DFT (PBEsol) gives Ca2SnGeAs4 (space group I-4) a formation energy of -0.46 eV/atom.

DFT (PBEsol) predicts that RuTiGe (space group P63/mmc, hexagonal) has a volume of 14.2 Å³/atom.

HSE06 hybrid DFT predicts that ZnPdLa2As2O2 (space group P-4m2, tetragonal) (+1.6% strain applied along the [100] axis) has a volume of 18.9 Å³/atom.

SevenNet-l3i5 (machine-learned potential) gives Zr2Hf (space group P6/mmm, hexagonal) (remark: without LO-TO splitting) a highest zone-center phonon frequency of 159 cm-1.

r2SCAN meta-GGA gives SnSi3 (space group R-3m, rhombohedral) (constrained to the GeSi3 lattice) a lowest optical phonon at the zone centre (negative if imaginary) of 45.47 cm⁻¹.

r²SCAN+D3(BJ) predicts that arsenic trisulfide (space group C2/m, monoclinic) has a mean distance from the S site to its first shell of neighbours of 2.457 Å.

r2SCAN meta-GGA predicts that CaLa2GeN (space group P4/mmm) has a density of 5.530 g/cm³, a mean distance to the nearest neighbour of 2.663 Å, a lattice constant a of 5.025 Å, a lattice constant c of 4.811 Å and a mean distance from the Ge site to its 12 nearest neighbours of 3.503 Å.

r²SCAN+D3(BJ) predicts that sodium cadmium phosphate (space group I-4, tetragonal) (under biaxial strain of +3% in the (100) plane) has a mean electronic relative permittivity of 2.442 and a long-wavelength refractive index (mean over directions) of 1.563.

MACE-MPA-0 (machine-learned potential) gives Co2CaSiSb (space group I4mm, tetragonal) (under biaxial strain of -2.4% in the (001) plane) a volume of 16.6 Å³/atom.

DFT (PBEsol) predicts that ZnNaRbO2 (space group C2/c, monoclinic) has a volume of 15.6 Å³/atom.

HSE06 hybrid DFT predicts that Zr4C3N (space group Cmmm, orthorhombic) has a calculated band gap of 0.00 eV.

DFT-LDA predicts that PtAg3 (space group I4/mmm, tetragonal) has a density of states within about 0.2 eV of the Fermi level of 0.295 states/eV per atom and a mean Fermi velocity of 9.075 10⁵ m/s.

r2SCAN meta-GGA predicts that AgIn3As2Se2 (space group P-4m2) has an elastic constant C44 of 24.10 GPa, a Poisson's ratio (Hill average) of 0.338, a longitudinal speed of sound in a polycrystal of 3.794 km/s, a transverse speed of sound in a polycrystal of 1.877 km/s and an elastic Debye temperature of 205.8 K.

rVV10 gives PtSnS3Te (space group P3m1, trigonal) (remark: without LO-TO splitting) a highest zone-center phonon frequency of 294 cm-1.

PET-OMat-S+D3(BJ) (machine-learned potential) gives K2Li2TiTe4 (space group C222) a formation energy of -0.95 eV/atom.

PET-OMat-S (machine-learned potential) gives Pt4GeSi (space group P4/mmm) a formation energy of -0.56 eV/atom.